Calculations on CoFe$_2$Cu$_2$ [P2/m, monoclinic] with AM05 (remark: doubtful: it includes the strain energy of another functional's geometry) yield a mixing energy relative to CoCu$_4$ and CoFe$_4$ in the R$\bar{3}$m structure of 79.8 meV per atom.
With GGA-PBEsol, we obtain for SrPdCu$_4$ [F$\bar{4}$3m, cubic] a cell volume per atom of 15.0 Å^3/atom.